At the DFT (r2SCAN) level, Rb3CdH5 (space group I4/mcm, no. 140) shows a Rb 4p orbital occupancy per atom of 6.0, a DOS-weighted average of E − E_VBM over occupied Rb 4p states of -10.76 eV, a Cd 4d orbital occupancy per atom of 10, a DOS-weighted average of E − E_VBM over occupied Cd 4d states of -7.53 eV, a H 1s orbital occupancy per atom of 1.6 and a DOS-weighted average of E − E_VBM over occupied H 1s states of -1.57 eV.
At the DFT (r2SCAN) level, LaCmO2Cl2 (space group P4mm, no. 99) shows a Cm 5f electron count per atom (filled states) of 7.1, a centre of the filled Cm 5f band with respect to the valence band maximum of -0.77 eV, an O 2p orbital occupancy per atom of 4.7, a DOS-weighted average of E − E_VBM over occupied O 2p states of -1.79 eV, a Cl 3p orbital occupancy per atom of 5.4 and a DOS-weighted average of E − E_VBM over occupied Cl 3p states of -2.38 eV.
At the DFT (r2SCAN) level, Ti2TaW6 (space group C2/m) shows a Ti 3d orbital occupancy per atom of 2.9, an EF-referenced center of mass of the occupied Ti 3d partial DOS of -1.60 eV, a Ta 5d orbital occupancy per atom of 4.0, an EF-referenced center of mass of the occupied Ta 5d partial DOS of -2.22 eV, a W 5d orbital occupancy per atom of 5.0 and an EF-referenced center of mass of the occupied W 5d partial DOS of -2.35 eV.
According to DFT (r2SCAN), Ba2Au3ZnSn4 (space group P-4m2, no. 115) has a Sn 5s orbital occupancy per atom of 1.7, an EF-referenced center of mass of the occupied Sn 5s partial DOS of -7.26 eV, a Sn 5p orbital occupancy per atom of 3.3 and an EF-referenced center of mass of the occupied Sn 5p partial DOS of -2.72 eV.
At the DFT (r2SCAN) level, Y3ZrO6 (space group R-3, no. 148) shows an Y 4d orbital occupancy per atom of 1.2, a DOS-weighted average of E − E_VBM over occupied Y 4d states of -6.48 eV, a Zr 4d orbital occupancy per atom of 2.0, a DOS-weighted average of E − E_VBM over occupied Zr 4d states of -5.91 eV, an O 2p orbital occupancy per atom of 4.9 and a DOS-weighted average of E − E_VBM over occupied O 2p states of -6.10 eV.
According to DFT (r2SCAN), RbAuO (space group I4/mmm) has a Rb 4p orbital occupancy per atom of 6.0, a DOS-weighted average of E − E_VBM over occupied Rb 4p states of -10.67 eV, an Au 5d orbital occupancy per atom of 9.4, a DOS-weighted average of E − E_VBM over occupied Au 5d states of -3.08 eV, an O 2p orbital occupancy per atom of 5.1 and a DOS-weighted average of E − E_VBM over occupied O 2p states of -3.05 eV.
At the DFT (r2SCAN) level, Ti2VCo (space group Fm-3m, no. 225) shows a Ti 3d orbital occupancy per atom of 3.0, an EF-referenced center of mass of the occupied Ti 3d partial DOS of -1.79 eV, a V 3d orbital occupancy per atom of 4.0, an EF-referenced center of mass of the occupied V 3d partial DOS of -1.72 eV, a Co 3d orbital occupancy per atom of 7.8 and an EF-referenced center of mass of the occupied Co 3d partial DOS of -2.20 eV.
At the DFT (r2SCAN) level, LaZrIr (space group P4/nmm, no. 129) shows a La 5d orbital occupancy per atom of 2.3, an EF-referenced center of mass of the occupied La 5d partial DOS of -1.74 eV, a La 4f orbital occupancy per atom of 0.2, an EF-referenced center of mass of the occupied La 4f partial DOS of -1.91 eV, a Zr 4d orbital occupancy per atom of 3.0 and an EF-referenced center of mass of the occupied Zr 4d partial DOS of -2.36 eV.
According to DFT (r2SCAN), VMnFeRu (space group F-43m) has a Ru 4d orbital occupancy per atom of 7.4 and an EF-referenced center of mass of the occupied Ru 4d partial DOS of -3.08 eV.
At the DFT (r2SCAN) level, UPd2Sn (space group Pnma, no. 62) shows a Sn 5s orbital occupancy per atom of 1.3, an EF-referenced center of mass of the occupied Sn 5s partial DOS of -7.60 eV, a Sn 5p orbital occupancy per atom of 2.6 and an EF-referenced center of mass of the occupied Sn 5p partial DOS of -2.82 eV.
At the DFT (r2SCAN) level, LaPd2Al10 (space group Fmmm, no. 69) shows a La 5d orbital occupancy per atom of 2.5, an EF-referenced center of mass of the occupied La 5d partial DOS of -2.75 eV, a La 4f orbital occupancy per atom of 0.2, an EF-referenced center of mass of the occupied La 4f partial DOS of -1.34 eV, a Pd 4d orbital occupancy per atom of 9.3 and an EF-referenced center of mass of the occupied Pd 4d partial DOS of -4.37 eV.
At the r²SCAN+rVV10 level, CsPH2Cl8 (space group P-1, no. 2) shows a Cs 5p orbital occupancy per atom of 6.0, a DOS-weighted average of E − E_VBM over occupied Cs 5p states of -6.07 eV, a P 3p orbital occupancy per atom of 2.6, a H 1s orbital occupancy per atom of 0.4, a DOS-weighted average of E − E_VBM over occupied H 1s states of -5.15 eV and a Cl 3p orbital occupancy per atom of 5.3.
According to r²SCAN+rVV10, Y6Ge2As3Te (space group C2/m) has an Y 4d orbital occupancy per atom of 2.0, a Ge 4s orbital occupancy per atom of 1.4, an EF-referenced center of mass of the occupied Ge 4s partial DOS of -7.60 eV, a Ge 4p orbital occupancy per atom of 3.2, an EF-referenced center of mass of the occupied Ge 4p partial DOS of -1.11 eV and an As 4s orbital occupancy per atom of 1.5.
At the DFT (r2SCAN) level, Rh2VIn (space group P4/mmm) shows a Rh 4d orbital occupancy per atom of 8.3, an EF-referenced center of mass of the occupied Rh 4d partial DOS of -2.94 eV, a V 3d orbital occupancy per atom of 3.7, an EF-referenced center of mass of the occupied V 3d partial DOS of -2.37 eV, an In 5s orbital occupancy per atom of 1.0 and an EF-referenced center of mass of the occupied In 5s partial DOS of -6.86 eV.
At the DFT (r2SCAN) level, Co6NiAs4 (space group P-6m2, no. 187) shows a Co 3d orbital occupancy per atom of 8.0, an EF-referenced center of mass of the occupied Co 3d partial DOS of -1.96 eV, a Ni 3d orbital occupancy per atom of 8.9, an EF-referenced center of mass of the occupied Ni 3d partial DOS of -1.58 eV, an As 4s orbital occupancy per atom of 1.6 and an EF-referenced center of mass of the occupied As 4s partial DOS of -12.56 eV.
According to DFT (r2SCAN), Nb4Co5Sb5 (space group I-4, no. 82) has a Nb 4d orbital occupancy per atom of 4.3, a DOS-weighted average of E − E_VBM over occupied Nb 4d states of -2.26 eV, a Co 3d orbital occupancy per atom of 8.0, a DOS-weighted average of E − E_VBM over occupied Co 3d states of -1.51 eV, a Sb 5s orbital occupancy per atom of 1.5 and a DOS-weighted average of E − E_VBM over occupied Sb 5s states of -9.84 eV.
At the DFT (r2SCAN) level, Sc4BBr2Cl3 (space group C2/m, no. 12) shows a Cl 3p orbital occupancy per atom of 5.5 and an EF-referenced center of mass of the occupied Cl 3p partial DOS of -6.03 eV.
At the DFT (r2SCAN) level, Ba3SrIr2O9 (space group P-3m1) shows a Ba 5p orbital occupancy per atom of 5.9, an EF-referenced center of mass of the occupied Ba 5p partial DOS of -12.24 eV, an Ir 5d orbital occupancy per atom of 6.3, an EF-referenced center of mass of the occupied Ir 5d partial DOS of -4.64 eV, an O 2p orbital occupancy per atom of 5.0 and an EF-referenced center of mass of the occupied O 2p partial DOS of -3.50 eV.
At the DFT (r2SCAN) level, BaIn6Sn (space group P4/mmm, no. 123) shows a Ba 5p orbital occupancy per atom of 6.0, an EF-referenced center of mass of the occupied Ba 5p partial DOS of -14.66 eV, an In 5s orbital occupancy per atom of 1.2, an EF-referenced center of mass of the occupied In 5s partial DOS of -5.52 eV, an In 5p orbital occupancy per atom of 2.1 and an EF-referenced center of mass of the occupied In 5p partial DOS of -3.09 eV.
At the r²SCAN+rVV10 level, Tl2CdSnBr6 (space group R3, no. 146) shows a Tl 6s orbital occupancy per atom of 2.0, a DOS-weighted average of E − E_VBM over occupied Tl 6s states of -4.12 eV, a Tl 6p orbital occupancy per atom of 0.8, a Cd 4d orbital occupancy per atom of 10, a DOS-weighted average of E − E_VBM over occupied Cd 4d states of -8.17 eV and a Sn 5s orbital occupancy per atom of 1.9.
At the DFT (r2SCAN) level, NiAsP (space group P213) shows a Ni 3d orbital occupancy per atom of 8.7, an EF-referenced center of mass of the occupied Ni 3d partial DOS of -2.86 eV, an As 4s orbital occupancy per atom of 1.7, an EF-referenced center of mass of the occupied As 4s partial DOS of -11.04 eV, an As 4p orbital occupancy per atom of 3.4 and an EF-referenced center of mass of the occupied As 4p partial DOS of -3.77 eV.
According to DFT (r2SCAN), SrMn2P2 (space group I4/mmm, no. 139) has a Mn 3d orbital occupancy per atom of 5.6, a DOS-weighted average of E − E_VBM over occupied Mn 3d states of -3.09 eV, a P 3p orbital occupancy per atom of 4.5 and a DOS-weighted average of E − E_VBM over occupied P 3p states of -3.26 eV.
At the r²SCAN+rVV10 level, Sr3Rh2Pd2Sb4 (space group P-3m1, no. 164) shows a Rh 4d orbital occupancy per atom of 8.6, an EF-referenced center of mass of the occupied Rh 4d partial DOS of -2.29 eV, a Pd 4d orbital occupancy per atom of 9.5, an EF-referenced center of mass of the occupied Pd 4d partial DOS of -2.78 eV, a Sb 5s orbital occupancy per atom of 1.6 and an EF-referenced center of mass of the occupied Sb 5s partial DOS of -9.54 eV.
At the DFT (r2SCAN) level, PrSiP3 (space group Pna21, no. 33) shows a Pr 5d orbital occupancy per atom of 2.0, a DOS-weighted average of E − E_VBM over occupied Pr 5d states of -2.70 eV, a Si 3p orbital occupancy per atom of 2.4, a P 3p orbital occupancy per atom of 3.7 and a DOS-weighted average of E − E_VBM over occupied P 3p states of -3.00 eV.